First-principles data

formula; system; method; remark; shortest molybdenum-nickel distance [angstrom]; shortest molybdenum-silicon distance [angstrom]; Bader charge on the molybdenum solute [e]; additional expansion perpendicular to the boundary plane vs. the clean boundary [angstrom]
Mo on the Si site at the (011) twin boundary in MnP-type NiSi; solute coverage of 3.01 nm⁻²; DFT-r2SCAN; "the solute's site lies off the boundary plane; the solute changed the boundary's structure"; 2.52; 2.58; 0.66; 0.18